{"compound": "elementary step CH3NH* + * → CH3N* + H* on Mo(111)", "method": "r2SCAN+rVV10//rev-vdW-DF2", "remark": "not checked against measurements", "reaction energy at infinite separation of the adsorbed species [eV]": -0.32}
{"compound": "the reaction Al(C2H5)Cl2* → Al(C2H5)Cl* + Cl* on Al/Rh-terminated RhAl(110)", "method": "optB88-vdW//rev-vdW-DF2", "remark": "this method puts whole depositions too far uphill", "reaction energy at infinite separation of the adsorbed species [eV]": -0.02}
{"compound": "the reaction cyclo[C(CH2)CHCHCHCH]* → cyclo[C(CH)CHCHCHCH]* + H* on Si-terminated PtSi(011) (axes b < a < c)", "method": "r2SCAN+rVV10//rev-vdW-DF2", "remark": "not checked against measurements", "reaction energy at infinite separation of the adsorbed species [eV]": 0.55}
{"compound": "decomposition of surface-bound W(CH3)5 to surface-bound W(CH3)4 and CH3 on silicon-terminated tetragonal WSi2(112)", "method": "rev-vdW-DF2", "remark": "this method puts whole depositions too far uphill", "reaction energy at infinite separation of the adsorbed species [eV]": -2.16}
{"compound": "surface step TaF5* + SiCl3* → TaF4* + SiCl3F* on the silicon-terminated (10-12) face of TaSi2", "method": "RPBE//rev-vdW-DF2", "remark": "this method puts whole depositions too far uphill", "reaction energy at infinite separation of the adsorbed species [eV]": -0.14}
{"compound": "the reaction SiFN(CH3)2* → SiN(CH3)2* + F* on Si-terminated NiSi2(111)", "method": "RPBE//rev-vdW-DF2", "remark": "not checked against measurements", "reaction energy at infinite separation of the adsorbed species [eV]": -0.18}
{"compound": "the reaction Ru(CH2CHCH)* → Ru* + CH2CHCH* on Ru(0001)", "method": "optB88-vdW//rev-vdW-DF2", "remark": "this method puts whole depositions too far uphill", "reaction energy at infinite separation of the adsorbed species [eV]": -0.10}
{"compound": "Si(111), with one H on each top Si atom", "system": "etch step (*Si)GeH2(OH) → *SiH + GeH(OH)(g) (GeH(OH) leaving), 1.15 nm² cell", "method": "HSE06-D3(BJ)//r2SCAN+rVV10", "remark": "r2SCAN+rVV10 missed its lab check on desorption", "energy of reaction to form the isolated products [eV]": 1.60, "energy required to desorb the volatile reaction product [eV]": 0.49}
{"compound": "surface reaction CH3CC(ads) + O(ads) → CH2CC(ads) + OH(ads) on W(110)", "method": "rev-vdW-DF2", "remark": "not checked against measurements", "reaction energy at infinite separation of the adsorbed species [eV]": 1.41}
{"compound": "H-passivated Si(001)-(2×1) with a single Sn atom in the closest equivalent top-layer position that has no bond to the reaction site", "system": "reaction H* + H* → H2(g) (recombinative desorption) at neighbouring atoms of two dimers in one row (Si-H and Si-H), 2.36 nm² cell", "method": "rev-vdW-DF2//r2SCAN+rVV10", "remark": "not checked against measurements", "reaction energy ΔEr to the isolated products [eV]": 2.24, "ΔEr to the adsorbed product state, prior to desorption [eV]": 2.16, "E_des (product) [eV]": 0.08}
{"compound": "CH3C(C)O* → CH3CO* + C* on Ir(111)", "method": "optB88-vdW//rev-vdW-DF2", "remark": "not checked against measurements", "reaction energy at infinite separation of the adsorbed species [eV]": -0.11}
{"compound": "otherwise H-passivated Si(110) surface", "system": "reaction SiH3* + H* → SiH2* + H2(g) (elimination from an adsorbed fragment; the group's H leaves with the other site's H) at two bonded surface atoms (Ge-SiH3 and Ge-H), 1.25 nm² cell", "method": "RPBE//r2SCAN+rVV10", "remark": "not checked against measurements", "reaction energy to the separated products at the best site found [eV]": 1.30}
{"compound": "amorphous SiO2 with 4.1×10¹⁴ OH/cm²", "system": "reaction [C5H9O2]* + HfCp(NMe2)3 → NMe2* + [C5H9O2]Hf(C5H5)(NMe2)2 (HfCp(NMe2)3 = (cyclopentadienyl)tris(dimethylamido)hafnium) at a full inhibitor layer of pivalic acid (bound by tBuCOOH + OH* → C5H9O2* + H2O; 2.8 per nm²), less one molecule per cell,, 1.45 nm² cell", "method": "rev-vdW-DF2//r2SCAN+rVV10", "remark": "not checked against measurements; one patch of a glass that a learned potential made; the slab has a lower form", "reaction energy before product desorption, relative to the separated reactants [eV]": -1.44, "net reaction energy with reactants and products at infinite separation [eV]": -0.55}
{"compound": "amorphous Al2O3 with 7.2×10¹⁴ OH/cm²", "system": "reaction O-[C4H12NSi]* + MoO2Br2 → O-MoOBr2(O[C4H12NSi])* at a full inhibitor layer of bis(dimethylamino)dimethylsilane (bound by SiMe2(NMe2)2 + H* → SiC4H12N* + C2H7N; 1.8 per nm²), less one molecule per cell,, 1.11 nm² cell", "method": "HSE06-D3(BJ)//r2SCAN+rVV10", "remark": "not checked against measurements; one patch of a glass that a learned potential made; other bonds change too; the slab has a lower form", "reaction energy before product desorption, relative to the separated reactants [eV]": -1.17}
{"compound": "amorphous TiO2 with 4.1×10¹⁴ OH/cm²", "system": "reaction O-H* + TiCl4 → O-TiCl3* + HCl at a full inhibitor layer of bis(dimethylamino)dimethylsilane (bound by SiMe2(NMe2)2 + H* → SiC4H12N* + C2H7N; 2.0 per nm²), 1.46 nm² cell", "method": "HSE06-D3(BJ)//r2SCAN+rVV10", "remark": "not checked against measurements; one patch of a glass that a learned potential made", "net reaction energy with reactants and products at infinite separation [eV]": 0.29}
{"compound": "a-MoO3 surface (4.1 OH nm⁻²) representing the native oxide of molybdenum", "system": "reaction O-H* + Hf(NMe2)4 → O-Hf(NMe2)3* + HNMe2 (Hf(NMe2)4 = tetrakis(dimethylamido)hafnium) at a full inhibitor layer of butanethiol (bound by BuSH + OH* → C4H9S* + H2O; 4.1 per nm²), less one molecule per cell,, 1.46 nm² cell", "method": "rev-vdW-DF2//r2SCAN+rVV10", "remark": "not checked against measurements; one patch of a glass that a learned potential made", "reaction energy before product desorption, relative to the separated reactants [eV]": -2.13, "net reaction energy with reactants and products at infinite separation [eV]": -1.01}